Simulation summary

- CoRuGeSi (100) [P21], 13.9 Å film: MACE-MPA-0 (machine-learned potential) specific surface energy 1.84 J/m^2